Calculations on Y substituting for Sc in ScTe (P63/mmc) (25% Y) with GGA-PBEsol yield a density of states within about 0.4 eV of the Fermi level of 0.535 states/eV per atom.

Calculations on Pd3Ni5 (#6) with GGA-PBEsol yield a density of states within about 0.4 eV of the Fermi level of 1.615 states/eV per atom, a spin polarisation near the Fermi level of -64.29 % and a largest spin moment on one atom of 0.791 μB.

With GGA-PBEsol, we obtain for RuCo3Si4 (#146) a density of states within about 0.4 eV of the Fermi level of 0.518 states/eV per atom, a spin polarisation near the Fermi level of -27.72 % and a largest spin moment on one atom of 0.286 μB.

Calculations on substitutional In on the Si site (In_Si) (site 9 of 9) in CSi3 (#6) (1 in every 18 substituted) with GFN1-xTB (tight binding) yield a density of states within about 0.4 eV of the Fermi level of 0.117 states/eV per atom.

Calculations on substitutional Au (Au_Ru) in hexagonal close-packed Ru (Au doping level: 2.78%) with GGA-PBEsol yield a density of states within about 0.4 eV of the Fermi level of 0.795 states/eV per atom.

Calculations on Ti7Nb3Si6 (#189) with r2SCAN meta-GGA yield a density of states within about 0.4 eV of the Fermi level of 0.793 states/eV per atom.

With GGA-PBE, we obtain for LiGaTaS4 (#74) a density of states within about 0.4 eV of the Fermi level of 0.324 states/eV per atom.

With DFT-LDA, we obtain for As substituting for Ge in GeSi4C (P3m1) (1 in 4) a density of states within about 0.4 eV of the Fermi level of 0.126 states/eV per atom.

Calculations on neutral antisite Sb on the Au sublattice (Sb_Au) in Mn2NiAuSb2 (#160) (supercell of 24 atoms) with GGA-PBEsol yield a density of states within about 0.4 eV of the Fermi level of 0.481 states/eV per atom, a spin polarisation near the Fermi level of -10.00 %, a net spin moment of the cell of 32.94 μB and a largest spin moment on one atom of 3.758 μB.

Calculations on substitutional Zn on the Cd site (Zn_Cd) in Ag5CdSn2 (#25) (1 in every 4 substituted) with BLYP yield a density of states within about 0.4 eV of the Fermi level of 0.270 states/eV per atom.

Calculations on substitutional Pt on the Ni site (Pt_Ni) in D019 ZrNi3 (#194) (1 in every 18 substituted) with optB88-vdW yield a density of states within about 0.4 eV of the Fermi level of 0.363 states/eV per atom.

Calculations on Au substituting for Pt (11-fold site) in Pt2Si (P31m) (1 in 18) with r2SCAN meta-GGA yield a density of states within about 0.4 eV of the Fermi level of 0.129 states/eV per atom.

With r2SCAN meta-GGA, we obtain for substitutional Cl on the C site (Cl_C) (next to 5 Ta) in ordered Ta0.75Nb0.25C (#187) (1 in every 16 substituted) a density of states within about 0.4 eV of the Fermi level of 0.364 states/eV per atom.

Calculations on neutral antisite Se on the Pd sublattice (Se_Pd) in pyrite PdSe2 (supercell of 24 atoms) with GGA-PBE yield a density of states within about 0.4 eV of the Fermi level of 0.543 states/eV per atom.

With vdW-DF, we obtain for Nb2W2S5Se3 (#156) (remark: doubtful) a density of states within about 0.4 eV of the Fermi level of 0.371 states/eV per atom.

With rSCAN, we obtain for As substituting for Si (5-fold site) in LaIrSi3 (I4mm) (1 in 15) a density of states within about 0.4 eV of the Fermi level of 0.294 states/eV per atom.